PBEsol predicts that Au2CuSn3 (Cm, no. 8) (biaxial ε∥ = -2%, (010) plane) has an atomic volume of 20.8 Å^3/atom.
r2SCAN+D3(BJ) gives ordered In0.5Al0.5Sb (P-4m2, no. 115) (at p = 4 GPa) an atomic volume of 29.5 Å^3/atom.